1. intermetallic Ni4Co3In3 (P2/m): r2SCAN net magnetic moment 0.69 μB per atom
2. intermetallic WCo4Al (P-3m1): r2SCAN+rVV10 net magnetic moment 1.12 μB per atom
3. cobalt tellurite (Pnma): N12 (remark: not the ground state) net magnetic moment 0.60 μB per atom
4. rubidium chromium selenide (RbCrSe2) (R3m), (11-20) surface plane, 5.7 Å film: HSE06 (remark: doubtful: the cell's symmetry or starting geometry may have kept it from a lower structure) net magnetic moment 0.58 μB per atom
5. (110) intermetallic MnPd3Al4 surface (P4/mmm), 10.5 Å film: HSE12 net magnetic moment 0.46 μB per atom
6. Ir2CoPt (P4mm): OFR2 (remark: doubtful) net magnetic moment 0.36 μB per atom
7. calcium manganese iridium germanide (CaMnIrGe2) (I-4m2), (100) surface plane, 4.0 Å film: PBEsol net magnetic moment 0.73 μB per atom
8. intermetallic Fe13CoIr2 (P4/mmm): HSE06 net magnetic moment 2.59 μB per atom